First-principles data

compound  system  method  remark  Fermi level, counted upwards from the conduction band minimum, at which the ion takes two electrons and parts into a neutral O vacancy and a distant ion (charge +1) [eV]
fluorine substituting for oxygen in amorphous InGaZnO4 with a low density of 5.24 g/cm³  O site originally coordinated by two Ga at 1.86 and 1.88 Å and one Zn at 2.04 Å  DD-PBE0  a learned potential made the glass; not checked against measurements; one site in one model; a lower form exists  0.15
substitutional F at the O site in a-InGaZnO with In:Ga:Zn = 3:2:1  O site with bonds of 1.88 Å to Ga, 1.98 Å to Zn, and 2.36 and 2.58 Å to In before substitution  DD-PBE0  a learned potential made the glass; not checked against measurements; one site in one model  0.53
F on O's site in amorphous In-Ga-Zn oxide (In:Ga:Zn = 1:3:2)  at an O site originally bonded to Ga at 1.79 Å, Zn at 1.94 Å, Zn at 2.10 Å, In at 2.41 Å  HISS  a learned potential made the glass; not checked against measurements; one site in one model  -0.38
substitutional F on the O site in amorphous Ga-Zn-O (Ga:Zn = 1:1)  O site originally coordinated by two Ga at 1.85 and 1.89 Å and one Zn at 1.97 Å  r2SCAN  a learned potential made the glass; not checked against measurements; one site in one model; a lower form exists  0.41
F on O's site in amorphous In-Ga-Zn oxide (In:Ga:Zn = 1:2:1)  at an O site originally bonded to Ga at 1.84 Å, Ga at 1.93 Å, In at 2.10 Å, Zn at 2.30 Å  HISS  a learned potential made the glass; not checked against measurements; one site in one model  -0.11
substitutional F at the O site in a-InGaZnO with In:Ga:Zn = 1:1:4  O site, d(O–Ga) = 1.84, 1.88 Å and d(O–Zn) = 2.02, 2.25 Å in the pristine structure  HSE06 (relaxed in HSE06)  a learned potential made the glass; not checked against measurements; one site in one model; includes a lasting rearrangement of the glass  0.60
substitutional F on the O site in amorphous In-Zn-O (In:Zn = 1:3)  mean of the values at the individual sites  DD-PBE0  a learned potential made the glass; not checked against measurements; the sites that gave a value needn't be typical; some of the neutral vacancies are shallow in r2SCAN, and may ionise in a larger cell  0.55
substitutional F at the O site in a-InGaZnO with In:Ga:Zn = 2:1:1  O site originally coordinated by two Ga at 1.83 and 1.88 Å and one In at 2.12 Å  DD-PBE0  a learned potential made the glass; not checked against measurements; one site in one model  0.27
substitutional F on the O site in amorphous In-Zn-O (In:Zn = 1:1)  O site coordinated by two Zn (1.95, 2.08 Å) and two In (2.07, 2.14 Å) in the pristine host  HSE06 (relaxed in HSE06)  a learned potential made the glass; not checked against measurements; one site in one model  0.58
substitutional Cl at the O site in a-InGaZnO with In:Ga:Zn = 2:3:1  oxygen position formerly bound to one gallium (1.83 Å) and two indium atoms (2.01, 2.33 Å)  HSE06  a learned potential made the glass; not checked against measurements; one site in one model  -0.36